DFT results

SiIN(CH3)2 on Si/Ti-terminated Ti5Si3(0001) by rev-vdW-DF2 (remark: the program warned about an electronic state) -> closest N(ads)–Ti(surf) contact 2.25 Å, closest Si(ads)–Ti(surf) contact 2.44 Å, closest I(ads)–Ti(surf) contact 2.88 Å, maximum C-N bond length within the adsorbate 1.49 Å, intra-adsorbate N–Si bond length 1.85 Å, intra-adsorbate Si–I bond length 2.66 Å